Compound	Space group	Functional	Remark	Result
Ta3As	I-4	PET-MAD-S 1.6 (machine-learned potential)	-	shear modulus (Hill average) 77.22 GPa; Young's modulus (Hill average) 204.0 GPa; elastic constant C11 284.4 GPa; elastic constant C12 144.7 GPa; elastic constant C13 138.2 GPa; elastic constant C33 299.6 GPa
InGeTe3	P-31m	rev-vdW-DF2	-	shear modulus (Hill average) 13.86 GPa; Young's modulus (Hill average) 35.19 GPa; elastic constant C11 67.86 GPa; elastic constant C12 23.15 GPa; elastic constant C13 11.65 GPa; elastic constant C33 27.45 GPa
monoclinic Pd3Cu7	C2/m, monoclinic	MACE-MPA-0 (machine-learned potential)	-	shear modulus (Hill average) 53.46 GPa; Young's modulus (Hill average) 142.5 GPa; Poisson's ratio (Hill average) 0.333; longitudinal speed of sound in a polycrystal 4.691 km/s; transverse speed of sound in a polycrystal 2.350 km/s; elastic Debye temperature 332.8 K
tetragonal Ga4Al2P3As3	P-4m2, tetragonal	DFT-PBEsol	-	shear modulus (Hill average) 45.88 GPa; Young's modulus (Hill average) 115.0 GPa; elastic constant C11 147.9 GPa; elastic constant C12 29.03 GPa
tetragonal ordered Sr0.5Ca0.5InAlSe4	P422, tetragonal	PET-MAD-S 1.6+D3(BJ) (machine-learned potential)	-	shear modulus (Hill average) 19.99 GPa; Young's modulus (Hill average) 50.46 GPa; elastic constant C11 54.18 GPa; elastic constant C12 24.77 GPa; elastic constant C13 17.52 GPa; elastic constant C33 96.27 GPa
rhombohedral In6GaAs7	R3m, rhombohedral	PET-OMat-S (machine-learned potential)	-	shear modulus (Hill average) 26.50 GPa; Young's modulus (Hill average) 67.32 GPa; elastic constant C11 88.39 GPa; elastic constant C12 30.48 GPa; elastic constant C13 25.99 GPa; elastic constant C33 97.92 GPa
Ti3W5O16	P1	SevenNet-0 (machine-learned potential)	doubtful: it relaxed to a cell whose proportions differ from the given one's by over 8%	shear modulus (Hill average) 48.57 GPa; Young's modulus (Hill average) 132.3 GPa; highest zone-centre vibration of the computed cell 569.8 cm⁻¹; Poisson's ratio (Hill average) 0.362; longitudinal speed of sound in a polycrystal 5.211 km/s; transverse speed of sound in a polycrystal 2.425 km/s
Fe3AlGe	R-3m	MACE-MPA-0 (machine-learned potential)	-	shear modulus (Hill average) 56.81 GPa; Young's modulus (Hill average) 145.8 GPa; elastic constant C11 216.6 GPa; elastic constant C12 105.6 GPa; elastic constant C13 38.50 GPa; elastic constant C33 216.2 GPa
tetragonal Ti8CuNi2Pt	I4/mmm, tetragonal	EAM (force field)	-	shear modulus (Hill average) 32.12 GPa; Young's modulus (Hill average) 88.48 GPa; highest zone-centre vibration of the computed cell 288.1 cm⁻¹; Poisson's ratio (Hill average) 0.377; longitudinal speed of sound in a polycrystal 4.952 km/s; transverse speed of sound in a polycrystal 2.199 km/s
orthorhombic ordered MnMo0.5W0.5PtNi	Fmmm, orthorhombic	PET-OMat-S (machine-learned potential)	-	shear modulus (Hill average) 104.2 GPa; Young's modulus (Hill average) 264.0 GPa; highest zone-centre vibration of the computed cell 252.1 cm⁻¹; energy of mixing from MnMoPtNi and MnWPtNi in the Pmmm structure -0.458 meV/atom; Poisson's ratio (Hill average) 0.267; longitudinal speed of sound in a polycrystal 4.851 km/s
Pd8AgZn2	Immm	PET-OMat-S (machine-learned potential)	-	shear modulus (Hill average) 38.02 GPa; Young's modulus (Hill average) 104.3 GPa; Poisson's ratio (Hill average) 0.372; longitudinal speed of sound in a polycrystal 4.217 km/s; transverse speed of sound in a polycrystal 1.906 km/s; elastic Debye temperature 255.4 K
tetragonal ordered BeSn0.5Ge0.5P2	I-4, tetragonal	SevenNet-l3i5+D3(BJ) (machine-learned potential)	-	shear modulus (Hill average) 37.45 GPa; Young's modulus (Hill average) 97.21 GPa; elastic constant C11 111.2 GPa; elastic constant C12 59.63 GPa; elastic constant C13 65.01 GPa; elastic constant C33 121.0 GPa
hexagonal Ca2Cu3Zn	P63/mmc, hexagonal	MACE-MPA-0 (machine-learned potential)	-	shear modulus (Hill average) 25.39 GPa; Young's modulus (Hill average) 66.02 GPa; elastic constant C11 89.52 GPa; elastic constant C12 38.08 GPa; elastic constant C13 35.26 GPa; elastic constant C33 99.47 GPa
rhombohedral YRhZnCd3	R3m, rhombohedral	DFT-r2SCAN	-	shear modulus (Hill average) 43.56 GPa; Young's modulus (Hill average) 113.8 GPa; highest zone-centre vibration of the computed cell 269.0 cm⁻¹; energy of mixing from YRhZn4 and YRhCd4 in the F-43m structure 28.92 meV/atom; Poisson's ratio (Hill average) 0.307
monoclinic La2AgP2O	C2/m, monoclinic	MACE-MPA-0 (machine-learned potential)	-	shear modulus (Hill average) 31.22 GPa; Young's modulus (Hill average) 82.37 GPa; Poisson's ratio (Hill average) 0.319; longitudinal speed of sound in a polycrystal 4.401 km/s; transverse speed of sound in a polycrystal 2.269 km/s; elastic Debye temperature 273.5 K
Sc4Ni3PtSe14	R-3m	PET-OMat-S (machine-learned potential)	-	shear modulus (Hill average) 26.97 GPa; Young's modulus (Hill average) 72.91 GPa; highest zone-centre vibration of the computed cell 271.8 cm⁻¹; energy of mixing from Sc2Ni2Se7 and Sc2Pt2Se7 in the Fd-3m structure 1.739 meV/atom; Poisson's ratio (Hill average) 0.351; longitudinal speed of sound in a polycrystal 4.475 km/s
tetragonal ordered Hg0.75Zn0.25Te	I-42m, tetragonal	DFT-PBEsol	-	shear modulus (Hill average) 16.04 GPa; Young's modulus (Hill average) 42.91 GPa; elastic constant C11 56.58 GPa; elastic constant C12 37.61 GPa; elastic constant C13 37.64 GPa; elastic constant C33 56.45 GPa
tetragonal Ba4Ir3RhSb4F4	I-42m, tetragonal	PET-MAD-S 1.6 (machine-learned potential)	-	shear modulus (Hill average) 25.75 GPa; Young's modulus (Hill average) 67.20 GPa; highest zone-centre vibration of the computed cell 281.6 cm⁻¹; energy of mixing from BaRhSbF and BaIrSbF in the P4/nmm structure -1.956 meV/atom; Poisson's ratio (Hill average) 0.305; longitudinal speed of sound in a polycrystal 3.351 km/s
Cs2CuMnCl6	I4/mmm	SevenNet-0 (machine-learned potential)	-	shear modulus (Hill average) 8.80 GPa; Young's modulus (Hill average) 22.24 GPa; elastic constant C11 23.99 GPa; elastic constant C12 10.84 GPa; elastic constant C13 8.18 GPa; elastic constant C33 41.19 GPa
Ca2HFBrCl	I212121	SevenNet-0+D3(BJ) (machine-learned potential)	doubtful: it relaxed to a cell whose proportions differ from the given one's by over 8%	shear modulus (Hill average) 21.35 GPa; Young's modulus (Hill average) 55.28 GPa; highest zone-centre vibration of the computed cell 1057 cm⁻¹; energy of mixing from Ca2HFBr2 and Ca2HFCl2 in the P-4m2 structure 10.97 meV/atom; Poisson's ratio (Hill average) 0.294
monoclinic ordered Rb4PtAs1.5P0.5	Cm, monoclinic	MACE-MPA-0 (machine-learned potential)	-	shear modulus (Hill average) 4.38 GPa; Young's modulus (Hill average) 11.88 GPa; highest zone-centre vibration of the computed cell 345.2 cm⁻¹; energy of mixing from Rb4PtAs2 and Rb4PtP2 in the R-3m structure 0.183 meV/atom; Poisson's ratio (Hill average) 0.356; longitudinal speed of sound in a polycrystal 2.251 km/s
SrSi2	P-3m1	PET-MAD-S 1.6 (machine-learned potential)	-	shear modulus (Hill average) 30.44 GPa; Young's modulus (Hill average) 76.51 GPa; elastic constant C11 110.6 GPa; elastic constant C12 43.55 GPa; elastic constant C13 35.54 GPa; elastic constant C33 54.84 GPa
monoclinic InAl2GaBP5	Cm, monoclinic	PET-OMat-S (machine-learned potential)	-	shear modulus (Hill average) 43.05 GPa; Young's modulus (Hill average) 109.5 GPa; highest zone-centre vibration of the computed cell 697.2 cm⁻¹; energy of mixing from InGa3BP5 and InAl3BP5 in the R3m structure 1.528 meV/atom; Poisson's ratio (Hill average) 0.272; Vickers hardness (empirical estimate) 6.500 GPa
RbSr2BiO5	Immm	DFT-PBEsol	-	shear modulus (Hill average) 43.10 GPa; Young's modulus (Hill average) 110.7 GPa; Poisson's ratio (Hill average) 0.284; longitudinal speed of sound in a polycrystal 4.899 km/s; transverse speed of sound in a polycrystal 2.691 km/s